Calculated properties

With r2SCAN+rVV10, we obtain for Hf3Cu2Ge3 (space group Cmcm) a shear modulus μ of 83 GPa and an E-modulus of 210 GPa. With r2SCAN meta-GGA, we obtain for VTa5C6 (space group C2/m) a V/N of 11 A^3/atom. With the study of a defect (r2SCAN, against HSE06's band edges), we obtain for Zn in an interstitial position (Zn(i)) in X2-Y2SiO5 (space group C2/c) a defect formation energy for a midgap Fermi level, minimized over the allowed atomic chemical potentials of 1.79 eV and an energy to form the interstitial from its elemental reservoir at a mid-gap Fermi level of 1.79 eV. With r2SCAN meta-GGA, we obtain for Ti3C2 (space group P-3m1) an incompressibility of 165 GPa. Calculations on Ti-site Rh (Rh(Ti)) in geikielite (TiMgO3) (space group R-3) with the study of a defect in HSE06 (with r2SCAN's lattice and size correction) yield an EC − ED (HSE06) of 3.76 eV, a HSE06 defect acceptor level above the VBM of 2.29 eV and a HSE06 energy separation between the deepest defect level and the nearest band edge of 2.29 eV. Calculations on the (103) surface of NbNi4 (space group Imma) (no spin) with r2SCAN meta-GGA yield an E_surf of 2.5 J/m^2. With r2SCAN+rVV10, we obtain for the NbBaO2N (100) surface (space group P4/mmm) (remark: perhaps lowered by a distortion) an E_surf of 1.4 J/m^2. Calculations on a neutral Ca vacancy (V(Ca)) in CdPtCa (space group Pnma) (Ca-rich regime) with r2SCAN meta-GGA yield a defect formation enthalpy ΔHf of 3.1 eV. With r2SCAN meta-GGA, we obtain for W2BaO6 (space group Cmcm) a V/N of 14 A^3/atom. Calculations on Mo2Hg2O7 (space group P2/c) with r2SCAN meta-GGA yield a net magnetic moment μ of 0.0 μB per atom. Calculations on AlCo4Fe (space group P3m1) with r2SCAN meta-GGA yield a maximum atomic magnetic moment μ_max of 2.99 μ_B, a volume magnetization μ0M of 1.65 T, a spin polarization ratio at the Fermi energy (absolute value) of 57 % and an energetic preference for ferromagnetism over the lowest-lying alternative ordering of 96 meV per magnetic atom. With r2SCAN+U, we obtain for a neutral vanadium vacancy (Vac(V)) in VMnNaO4 (space group Pnma) a change in total cell magnetization due to one vacancy of 1 μ_B. With r2SCAN+rVV10, we obtain for the PdBi24Sb7S48 (111) surface (space group P1) (remark: may be polar) an E_surf of 0.3 J/m^2. With r2SCAN meta-GGA, we obtain for BaFeIrAs2 (space group I-4m2) a net magnetic moment μ of 0.0 μB per atom. Calculations on InSbS3 (space group Pnma) with HSE06 with spin-orbit coupling yield a calculated Eg of 2.1 eV. Calculations on 1T-ZrTe2 (space group P-3m1) with optB86b-vdW yield a ρ of 6.45 g/cm3, a ΔE vs. competing phases of -51 meV/atom and a D(EF) of 0.33 per eV per atom. In the lab, it shows a density of 6.38 g/cm³. With r2SCAN meta-GGA, we obtain for the Ca5Ge2As6 (130) surface (space group Pbam) an E_surf of 0.7 J/m^2. Calculations on Ga4ZnAs4S (space group R3m) with HSE06 hybrid DFT yield a calculated smallest valence-to-conduction band separation at the same k-point of 1.50 eV and a calculated band gap with SOC of 1.38 eV. With RPBE, we obtain for the PtB (01-12) surface (space group R-3m) an E_ads(H) from RPBE of -0.451 eV, a *CO adsorption energy ΔE from RPBE of -0.99 eV and a ΔE(*H) − ΔE(*CO) (GGA-RPBE) of 0.54 eV. Calculations on Mo3Y2O12 (space group C2/c) with HSE06 hybrid DFT yield a calculated Eg of 4.6 eV. In the lab, Mo3Y2O12 (phase not stated) shows an optical gap of 4.1 eV (undoped, sol-gel sample, absorbs water, optical absorption). With r2SCAN+rVV10, we obtain for Y2Zr3Si4 (space group P41212) an incompressibility of 118 GPa. Calculations on MnBO3 (space group C2/c) with HSE06 hybrid DFT yield a calculated Eg of 2.6 eV. Calculations on AlNbB4 (space group P6/mmm) with r2SCAN+rVV10 yield an incompressibility of 237 GPa. Calculations on Ge3TeSe2 (space group P-3m1) with r2SCAN+rVV10 yield a shear modulus μ of 20 GPa and an E-modulus of 49 GPa.